Simulation summary

formula  symmetry  case  theory  result
ZrMo$_3$N$_4$  P$\bar{3}$m1, #164  at 6 GPa  revTPSS  density of states within about 0.2 eV of the Fermi energy 0.374 states/eV per atom
vanadium disulfide (VS$_2$)  R3m, #160  -  r²SCAN+rVV10  density of states within about 0.2 eV of the Fermi energy 0.246 states/eV per atom; average electron speed at the Fermi level 1.930 10⁵ m/s; DOS spin polarization near E$_F$ -52.61 %; maximum spin magnetic moment on a single atom 0.945 Bohr magnetons
CdAg  Pm-3m  -  AM05  density of states within about 0.2 eV of the Fermi energy 0.249 states/eV per atom; average electron speed at the Fermi level 15.29 10⁵ m/s; isotropically averaged Drude plasma energy 9.256 eV; directionally averaged resistivity–mean free path product 8.948 10⁻¹⁶ Ω m²
TaSiC$_2$  R3m, #160  -  revTPSS  density of states within about 0.2 eV of the Fermi energy 0.382 states/eV per atom; average electron speed at the Fermi level 3.666 10⁵ m/s
Si2CGe  Cm  -  optB86b-vdW  density of states within about 0.2 eV of the Fermi energy 0.389 states/eV per atom
Ti$_2$NbCu$_3$  P3m1, #156  at 15 GPa  DFT-PBE  density of states within about 0.2 eV of the Fermi energy 0.947 states/eV per atom
InHgH$_2$O$_2$  C2, #5  -  AM05  density of states within about 0.2 eV of the Fermi energy 0.167 states/eV per atom
platinum silicide (PtSi)  P2$_1$3, #198  -  DFT-PBE  density of states within about 0.2 eV of the Fermi energy 0.220 states/eV per atom